A (10-10) slab of hexagonal InAuO2 [P63/mmc] was studied in r²SCAN, where its valence band maximum below the vacuum level equals 5.38 eV.
Within r²SCAN+rVV10, CsYHgSe3 [Cmcm] is found to have a calculated E_g of 1.83 eV. As measured, CsYHgSe3 (Cmcm) has a band gap of 2.54 eV (orthorhombic, single crystal, (001) face, measured on (001) crystal face).
Within Boltzmann equation in r²SCAN, with Pb's mass set to 118.7, Be2PbGeSb4 [I-4] (temperature: 300, mass of: Pb, mass: 118.7) (remark: without scattering by electrons; metallic, and in good metals electrons carry most of the heat; the lattice part leaves out scattering by electrons, so may be too high) is found to have a phonon thermal conductivity along the b axis at T = 300 K from r²SCAN Boltzmann transport calculations with the mass of one atomic species modified of 18.02 W m⁻¹ K⁻¹ and a phonon thermal conductivity in the c direction at 300 K from the BTE with r2SCAN force constants and one element assigned a different mass of 14.60 W m⁻¹ K⁻¹.
Within a learned potential, rhombohedral AlGeSe [R-3m] (pair: Al Ge) is found to have an energy cost of the most favorable two-atom site exchange from a machine learning interatomic potential, in cells relaxed by that potential and not by DFT of 2.31 eV and a lowest alternative site-ordering energy with the crystal as zero, by MLIP on cells optimised with the MLIP and not DFT (smallest cells, or any cell when clearly below zero) of 350 meV atom⁻¹.
Within r²SCAN, cubic Co6Zr2B [Fm-3m] is found to have an E_form of -0.25 eV/atom.
Within r²SCAN, orthorhombic Re2YSiC [Cmcm] is found to have a calculated E_g of 0.00 eV.
monoclinic LaGeS3 [P21/c] was studied in r²SCANh, where its calculated min. direct gap equals 3.13 eV, its calculated E_g^SOC equals 2.93 eV, its mass density equals 4.25 g/cm3 and its ΔE vs. competing phases equals 22 meV atom⁻¹.
Ag2InBSe4 [I-4] was studied in G₀W₀@r²SCAN, with spin-orbit coupling where it matters, at 300 K, where its G0W0 electron density-of-states effective mass equals 0.13 m_e.